DFT results

| formula | functional | barrier for return to the original site [eV] |
|---|---|---|
| −1.72%-strained InP with one Tl atom knocked off its site | PBEsol with the dimer method | 0.339 |
| knock-on displacement of aluminum in silicon | PBEsol with the dimer method | 0.830 |
| +1%-strained GaAs with one Al atom knocked off its site | PBEsol with the dimer method | 0.440 |